Formula	Symmetry	Theory	Pressure coefficient of the mean refractive index [10⁻³ per GPa]	Highest AO figure of merit for longitudinal acoustic waves [10⁻¹⁵ s³/kg]	Largest Brillouin scattering figure of merit n⁷p²/ρv [10⁻⁹ m² s/kg]
CsZnPS4	I-4	r2SCAN+rVV10	64.16	143.95	1066